PbCGe2Si6 (space group Cm) by r2SCAN meta-GGA => mean separation ⟨d⟩ between carbon and its 4 closest neighbors 2.032 Å, mean separation ⟨d⟩ between lead and its 4 closest neighbors 2.603 Å
Be4Si3CN8 (space group C2) by HSE06 hybrid DFT => mean separation ⟨d⟩ between carbon and its 4 closest neighbors 1.520 Å, mean separation ⟨d⟩ between silicon and its 4 closest neighbors 1.726 Å